DFT results

Sc2AgZn [Cmcm] was studied in r2SCAN, where its cell volume per atom equals 19.2 A^3/atom.
Within r2SCAN, hexagonal Ga1 Ge1 K1 [P-6m2, hexagonal] is found to have a ΔEf of -0.29 eV atom⁻¹.
tetragonal Al1 Co2 Ga1 Rh4 [P4/mmm, tetragonal] was studied in r2SCAN, where its electron occupation of the 3d subshell per cobalt atom equals 7.5, its occupied Co 3d band center relative to the Fermi level equals -2.65 eV, its electron occupation of the 4d subshell per rhodium atom equals 8.4, its occupied Rh 4d band center relative to the Fermi level equals -2.81 eV, its electron occupation of the 4s subshell per gallium atom equals 1.2 and its occupied Ga 4s band center relative to the Fermi level equals -7.27 eV.
Within r2SCAN, Ta2Nb2Rh [I4/mmm] is found to have a real dielectric function ε1(633 nm) of -14 and an imaginary part of the dielectric function at 633 nm of 27.
Zr3Pd4Bi4 [I-42m] was studied in r²SCAN + spin-orbit coupling, where its magnitude of the valence-band spin splitting equals 40 meV, its valence-band spin-splitting coefficient α equals 0.56 eV Å, its conduction-band spin splitting equals 12 meV and its spin-splitting coefficient α for conduction electrons equals 0.39 eV Å.
Within r2SCAN, monoclinic Ge4 Ta3 Y2 [P2_1/c, monoclinic] is found to have a ρλ along the worst axis of 30.6 ×10⁻¹⁶ Ω m².
Within r2SCAN, monoclinic Ca2 O6 Ta1 Y1 [P2_1/c, monoclinic] is found to have an average Bader charge of Ca of 1.60 e, an average Bader charge of Y of 2.22 e, an average Bader charge of Ta of 3.01 e and an average Bader charge of O of -1.40 e.
Within r2SCAN, monoclinic F7 Ge1 In1 [P2_1, monoclinic] is found to have an elastic constant C11 of 88.5 GPa, an elastic constant C12 of 38.5 GPa, an elastic constant C13 of 28.0 GPa, an elastic constant C22 of 102 GPa, an elastic constant C23 of 27.5 GPa and an elastic constant C33 of 119 GPa.
CaFePuO6 [P-31c] was studied in r²SCAN+U, where its cell volume per atom equals 13.5 A^3/atom.
orthorhombic Mg1 O8 Pb2 Te1 [Cmmm, orthorhombic] was studied in r2SCAN, where its cell volume per atom equals 12.6 A^3/atom.
Within r2SCAN, tetragonal Au1 Cu1 Ti2 [P4/mmm, tetragonal] is found to have a calculated band gap of 0.00 eV.
Within r²SCAN+U+rVV10, monoclinic Cl6 Cu1 K2 V1 [C2, monoclinic] is found to have an absolute value of eQV_zz/h at the copper nucleus of 8.21 MHz, a highest ν_NQR(Cu) of 4.30 MHz, a principal EFG component Vzz at the V site of -7.07 ×10²¹ V/m², a V quadrupolar asymmetry parameter ηQ of 0.37, an absolute value of eQV_zz/h at the vanadium nucleus of 8.89 MHz and a highest ν_NQR(V) of 1.88 MHz.